Calculated properties

polar Pca2₁ HfO2 containing Gd on 12.5% of cation sites together with compensating O-site vacancies on 3.12% of O sites, (111) film at 0% biaxial strain, one quasi-random Hf28Gd4O62 cell, single domain, axis 1 the long one and 3 along the polarization as counted from fluorite by r²SCAN+rVV10 (remark: not checked against measurements) => piezoelectric constant d33,f of a clamped film (along its normal) -0.74 pm/V
wurtzite ZnO with Ca on 25% of the cation sites, (0001) film at +2% biaxial strain, one quasi-random Zn36Ca12O48 cell, single domain by r²SCAN+rVV10 (remark: this method missed its lab check) => piezoelectric constant d33,f of a clamped film (along its normal) 15.40 pm/V
polar orthorhombic (Pca21) HfO2 with Sc on 12.5% of the cation sites and compensating vacancies on 3.12% of the O sites, (001) film at 0% biaxial strain, one quasi-random Hf28Sc4O62 cell, single domain, axis 1 the long one and 3 along the polarization as counted from fluorite by GGA-PBEsol (remark: not checked against measurements) => piezoelectric constant d33,f of a clamped film (along its normal) -2.28 pm/V
polar orthorhombic (Pca21) ZrO2 with Al on 12.5% of the cation sites and compensating vacancies on 3.12% of the O sites, with the dopants filling adjacent cation planes in turn, normal to the polar phase's c axis, stress-free, Zr28Al4O62 cell, single domain, axis 1 the long one and 3 along the polarization as counted from fluorite by HSE (remark: not checked against measurements; the polar phase is strongly distorted) => piezoelectric constant d33,f of a clamped film (along c) -14.96 pm/V
polar Pca2₁ ZrO2 containing Nd on 6.25% of cation sites together with compensating O-site vacancies on 1.56% of O sites, (001) film at -2% biaxial strain, one quasi-random Zr30Nd2O63 cell, single domain, axis 1 the long one and 3 along the polarization as counted from fluorite by r²SCAN+rVV10 (remark: not checked against measurements) => piezoelectric constant d33,f of a clamped film (along its normal) -3.53 pm/V
polar o-phase (Pca21) Hf0.5Zr0.5O2 containing uncompensated O vacancies at a site concentration of 3.12%, (001) film at -2% biaxial strain, one quasi-random Hf16Zr16O62 cell, single domain, axis 1 the long one and 3 along the polarization as counted from fluorite by r²SCAN (remark: not checked against measurements) => piezoelectric constant d33,f of a clamped film (along its normal) -2.70 pm/V